Ti-doped polar orthorhombic Hf0.5Zr0.5O2 (Pca2₁) with Ti on 12.5% of cation sites, stress-free, one quasi-random Hf14Zr14Ti4O64 cell
functional: DFT-PBEsol
remark: not checked against measurements; uncertain, as one strain is very soft
Hill bulk modulus: 174 GPa
Hill shear modulus: 100 GPa

Ti substituting for Si at the (110) twin boundary in MnP-type NiSi, one solute atom per 0.68 nm²
functional: DFT-PBEsol
remark: not checked against measurements; the fracture surfaces are metastable
Rice-Wang change in the work of separation per solute atom (negative if embrittling) (solute at its most stable site on either fracture surface): 0.25 eV

the aqueous cleavage of the Al-O bond of Al(OH)2(H2O)-OSi(OH)3 (a cluster model of a silicate of Al) by acid hydrolysis with H3O⁺, 3 further explicit waters, etchant at 1 mol/L, hydrolysis
functional: ωB97M-V/SMD//B3LYP-D4
remark: this method missed its lab check; the metal has fewer neighbors than in many solids, so may react far more easily than its film; the metal may hold too few waters; ωB97M-V's barriers on metals are below measured ones; forms with a further bridge, which can be much lower, were left out
gas-phase electronic part of the Gibbs energy barrier at 25 °C: 68.9 kJ/mol
continuum solvation part of the Gibbs energy barrier at 25 °C: -6.0 kJ/mol
zero-point part of the Gibbs energy barrier at 25 °C: -14.5 kJ/mol
thermal enthalpy part of the Gibbs energy barrier at 25 °C: 2.6 kJ/mol
entropic (-TΔS) part of the Gibbs energy barrier at 25 °C: -10.3 kJ/mol

diamond cubic silicon, F_Si, neutral, 1 unpaired electron, F relaxed off the site, like an interstitial beside a vacancy
functional: HSE06 (partly with r2SCAN force constants) + T-matrix and Boltzmann transport
remark: the same calculation in r2SCAN missed its lab check; leaves out scattering by the defect's spin or reorientation; rough, as it's largely extrapolated to long waves; rough, as its spin state depends on the k-points; rough, as an atom is too loosely held to be harmonic
lattice thermal conductivity at 300 K (1e21 defects/cm³): 15.8 W/(m K)

polar orthorhombic HfO2 containing Si on 6.25% of cation sites and uncompensated V_O on 3.12% of O sites, stress-free, one quasi-random Hf30Si2O62 cell, single domain, axis 1 the long one and 3 along the polarization as counted from fluorite
functional: r2SCAN+rVV10
remark: not checked against measurements
elastic constant C44: 92 GPa
elastic constant C55: 79 GPa
elastic constant C66: 115 GPa

OH adsorbed on α-cristobalite SiO2(101) with 4.9 F per nm², coverage 0.61 per nm², intact
functional: r2SCAN+rVV10
deformation energy of the surface: 0.02 eV
deformation energy of the adsorbate: 0.00 eV
interaction energy of the deformed adsorbate and surface: -0.31 eV
nonlocal dispersion term of the adsorption energy: -0.09 eV
zero-point energy change on adsorption: 0.05 eV
highest harmonic wavenumber of the adsorbate: 3706 cm-1

clean Ru(0001), tetrakis(dimethylamido)hafnium adsorbed on a full inhibitor layer of (dimethylamino)trimethylsilane (bound by SiMe3(NMe2) → SiC5H14N* + ½ H2; 1.9 per nm²), 1.57 nm² cell
functional: rev-vdW-DF2//r2SCAN+rVV10
remark: not checked against measurements
molecular adsorption energy (negative if bound): -0.58 eV

bare m-WO3(001) surface, ordered monolayer of the amine C12H27N (R-NH2 → RNH2*, R = dodecyl), 1.84 molecules per nm², 1 per cell
functional: optB88-vdW on rev-vdW-DF2 geometries
remark: this kind of calculation missed its lab check; such changes were mostly too negative
change in work function on coating (the step in the vacuum level, with no band bending): -1.28 eV